When an Al atom (in C2H6Al; bonded to 2 C, and to 2 Si and 2 Ti of the surface) of reacted AlHMe2 (split into C2H6Al (on Si and Ti) and H (on Si and Ti)) on clean (001) face of TiSi<sub>2</sub> in the C54 structure (0.64 nm⁻² coverage) is calculated with r2SCAN ΔSCF on r2SCAN+rVV10 geometries (remark: its lab check passed, but had no case like this; the thin slab distorts; the surface is metastable, as it has a lower form; its calibration, in a metal, may not carry over; other products may be lower), the core-level Al 2p3/2 binding energy (from the Fermi level, calibrated to one measured line) is 72.61 eV.

We ran r2SCAN+rVV10 on tetragonal (P42/nmc) ZrO2 with Y on 6.25% of the cation sites and Cl on 3.12% of the anion sites (stress-free, one quasi-random Zr30Y2O62Cl2 cell) (remark: the tetragonal cell is distorted, and is tetragonal only on average) and found that its density is 5.914 g/cm³ and its effective polar phonon frequency is 178 cm-1.

When an unsupported 0.39-nm-thick nanosheet with (001) faces, made of W<sub>2</sub>N (ditungsten nitride) (#141) (6 atomic planes thick, symmetric W-terminated slab cut 0.14 Å above the nearest underlying N layer, at 300 K, I ∥ the poorer-conducting in-plane <100> axis) is calculated with RPBE on rescaled r2SCAN geometries (remark: not checked against measurements), the ballistic conductance per width (Fermi level shifted by -0.2 eV) is 1.74 G₀/nm, the ballistic conductance per width (Fermi level shifted by -0.1 eV) is 1.17 G₀/nm, the ballistic conductance per width (Fermi level shifted by +0.1 eV) is 2.78 G₀/nm and the ballistic conductance per width (Fermi level shifted by +0.2 eV) is 2.81 G₀/nm.

When the reaction Pb(acac)2* → Pb vacancy + Pb(acac)2(g) at a top Pb atom (originally bonded to 7 F) on β-PbF<sub>2</sub>(111) slab (1.35 nm² supercell) is calculated with ωB97M-V//r2SCAN+rVV10 (remark: not checked against measurements; a state may be metastable; may include a rearrangement of the surface; the vacancy's form may be peculiar to r2SCAN+rVV10), the desorption energy of the etch product is 2.46 eV.

When the Si-Si bond-breaking attack of NH<sub>2</sub>O⁻(aq) on the SiH(SiH<sub>3</sub>)F-SiH<sub>3</sub> cluster model of silicon (3 additional explicit water molecules, 1 M etchant, associative mechanism) is calculated with B3LYP-D4/C-PCM (remark: this method missed its lab check), the Gibbs energy rise at 25 °C (between the two points that set ωB97M-V's barrier) is 61.6 kJ/mol.

When the reaction Co(CH2CHCH2)(CO)3* → Co(CH2CHCH)(CO)3* + H* on Si-terminated CoSi2(111) precovered with 6.1 Co per nm² (1.49 nm² cell) is calculated with rev-vdW-DF2 (remark: this method missed its lab check on clean surfaces' barriers; a bond is so stretched that an adsorbate may be little more than its pieces; further bonds break past the saddle), the activation barrier from the adsorbed reactant is 1.29 eV.

We ran r2SCAN on HSE06 geometries on N on O's site next to N on O's site in rutile SnO2 (P42/mnm) (charge 0, spin 1, about C2h symmetry, nucleus: Sn with 5 O at 2.03 to 2.08 Å and 1 N at 2.10 Å, 2.1 Å from the atom with the most spin, mean of 2 alike) (remark: the isotropic part lacks core polarization) and found that its isotropic ¹¹⁹Sn hyperfine coupling a is 163 MHz and its axial ¹¹⁹Sn hyperfine coupling b (A∥ = a + 2b) is 4.84 MHz.

We ran rev-vdW-DF2 with HSE06 band edges on Rh<sub>Y</sub> in YAG garnet (chemical potentials referenced to the elemental phases) (remark: not checked against measurements) and found that its formation energy with Fermi level in mid gap is 9.94 eV and its most stable charge with Fermi level in mid gap is 0.00 e.